First-principles data

We ran r²SCAN+D3(BJ)-ATM on Cd5S3SeTe (R3m) and found that its atomic volume is 27.5 Å3/atom.